Calculations on the surface reaction SiClCH2CHCH2_ads → SiCH2CHCH2_ads + Cl_ads on CoSi2(110), Co/Si termination with RPBE//rev-vdW-DF2 (remark: the surface itself rearranges) yield a forward activation barrier from the adsorbed reactant of 0.61 eV.
Calculations on the reaction N2O* → NO* + N* on Ir(111) precovered with 2.9 PF3 per nm² (1.03 nm² cell) with r²SCAN+rVV10//rev-vdW-DF2 (remark: the same calculation in rev-vdW-DF2 missed its lab check on clean surfaces' barriers; the barrier may be too high, as the path starts above the reactants' lowest state; the saddle has no imaginary mode on a rigid slab; an earlier saddle may be higher) yield a forward activation barrier from the adsorbed reactant of 0.53 eV, a reverse E_a relative to isolated adsorbed products of 1.74 eV, a transition-state energy relative to the gas-phase reactant of -0.28 eV and a change in transition-state energy from the clean surface, with both energies relative to the gas of 0.08 eV.
With r²SCAN+rVV10//rev-vdW-DF2, we obtain for the reaction SiH2I2* → SiHI2* + H* on Si-terminated NiSi2(111) precovered with 5.2 CH2CHCH2 per nm² (1.15 nm² cell) (remark: the same calculation in rev-vdW-DF2 missed its lab check on clean surfaces' barriers; the surface itself rearranges; the layer has a lower arrangement that the search missed; the search may have missed a lower arrangement of the layer; the barrier may be too low, as DFT didn't follow the whole path) a forward activation barrier from the adsorbed reactant of 1.21 eV.
With RPBE//rev-vdW-DF2, we obtain for the reaction SiF3I* → SiF2I* + F* on Si-terminated Mo5Si3(110) (remark: the saddle is mainly another motion than the bond's breaking; the reactant is unbound in this method, so this means little) a forward activation barrier from the adsorbed reactant of 1.05 eV.
With optB88-vdW//rev-vdW-DF2, we obtain for the reaction Al(N(CH3)2)2(hfac)* → Al(N(CH3)2)(hfac)* + N(CH3)2* on Al/Cu-terminated η2-CuAl(001) (axes b < c < a) (hfac: hexafluoroacetylacetonate) (remark: the same calculation in rev-vdW-DF2 missed its lab check) a forward activation barrier from the adsorbed reactant of 0.60 eV and a transition-state energy relative to the gas-phase reactant of -3.51 eV.
With r²SCAN+rVV10//rev-vdW-DF2, we obtain for the reaction Ru(hfac)2(CO)2* → Ru(hfac)2(CO)* + CO* on Ru(0001) precovered with 15.7 Zn per nm² (1.59 nm² cell, hfac: hexafluoroacetylacetonate) (remark: the same calculation in rev-vdW-DF2 missed its lab check on clean surfaces' barriers) a forward activation barrier from the adsorbed reactant of 1.64 eV and a transition-state energy relative to the gas-phase reactant of 1.00 eV.
With r²SCAN+rVV10//rev-vdW-DF2, we obtain for the reaction Ru(chd)(CO)3* → Ru(cyclo[CH2CHCHCHCHCH])(CO)3* + H* on Al-terminated RuAl(100) precovered with 1.9 CH3CH(CH2)CH3 per nm² (1.61 nm² cell, chd: 1,3-cyclohexadiene) (remark: the same calculation in rev-vdW-DF2 missed its lab check on clean surfaces' barriers) a forward activation barrier from the adsorbed reactant of 1.15 eV.
With r²SCAN+rVV10//rev-vdW-DF2, we obtain for the reaction Al(CH3CH(CH2)CH3)(iPr-amd)* → Al(iPr-amd)* + CH3CH(CH2)CH3* on Al/Cu-terminated θ-CuAl2(101) (iPr-amd: N,N'-diisopropylacetamidinate) (remark: the same calculation in rev-vdW-DF2 missed its lab check) a forward activation barrier from the adsorbed reactant of 0.67 eV.
With r²SCAN+rVV10//rev-vdW-DF2, we obtain for the decomposition of chemisorbed or physisorbed SiICH3 to surface-bound SiCH3 and I on Si/Ti-terminated Ti5Si3(0001) (remark: the same calculation in rev-vdW-DF2 missed its lab check; run without spin, with rev-vdW-DF2's change with spin added; the program warned about an electronic state; the saddle is mainly another motion than the bond's breaking) a forward activation barrier from the adsorbed reactant of 0.75 eV.
Calculations on the reaction WO2Cl2* → WOCl2* + O* on Si-terminated tetragonal WSi2(112) precovered with 4.0 N(CH3)2 per nm² (1.24 nm² cell) with optB88-vdW//rev-vdW-DF2 (remark: the same calculation in rev-vdW-DF2 missed its lab check on clean surfaces' barriers; the surface itself rearranges; the layer rearranges into a higher form than its reference, and a lower one may exist) yield a forward activation barrier from the adsorbed reactant of 0.86 eV and a change in transition-state energy from the clean surface, with both energies relative to the gas of 1.20 eV.
Calculations on the reaction ScBr* → Sc* + Br* on Sc/Si-terminated ScSi(010) (axes c < a < b) with r²SCAN+rVV10//rev-vdW-DF2 (remark: the same calculation in rev-vdW-DF2 missed its lab check) yield a forward activation barrier from the adsorbed reactant of 0.69 eV.
With optB88-vdW//rev-vdW-DF2, we obtain for the reaction Pt(MeCp)(CH3)2* → Pt(CH3)2* + (MeCp)* on Si-terminated PtSi(011) (axes b < a < c) (remark: the same calculation in rev-vdW-DF2 missed its lab check) a forward activation barrier from the adsorbed reactant of 0.33 eV.